| crystal | symmetry | functional | incompressibility [GPa] |
|---|---|---|---|
| Ba2InVO6 | P4/mmm, No. 123 | PET-MAD-S 1.6 (machine-learned potential) | 143 |